First-principles data

B3LYP-D4/C-PCM gives the second transition state (TS2) of Ge–Si bond oxidation by the ClO⁻ anion in water, GeH(SiH3)2–SiH3 SiGe model cluster (3 further explicit waters, etchant at 1 mol/L, multistep oxidation; at this point: Ge-O forms, Ge-Si breaks and O-Cl breaks) a Ge–Si(leaving group) distance of 2.480 Å, an imaginary-mode frequency ν_i (magnitude) of 259 1/cm, a germanium–oxygen separation along the forming bond of 2.758 Å and a ∠(forming bond, bond to LG) of 41 degrees.
B3LYP-D4/C-PCM gives the fourth intermediate in the aqueous oxidation of the Ge-Si bond of GeH(OH)2-SiH3 (a cluster model of SiGe) by H2O2 with F⁻ (3 further explicit waters, etchant at 1 mol/L, its parts already together, multistep oxidation; at this point: with the bond broken and nothing in its place) a Ge–Si(leaving group) distance of 6.590 Å.
B3LYP-D4/C-PCM predicts that TS2 for Ge–Si bond cleavage in Ge(SiH3)(OH)2-SiH3 (SiGe cluster model) by aqueous HF2⁻ (6 further explicit waters, etchant at 1 mol/L, associative path; at this point: Ge-Si breaks) has a Ge–Si(leaving group) distance of 3.533 Å and an imaginary-mode frequency ν_i (magnitude) of 56 1/cm.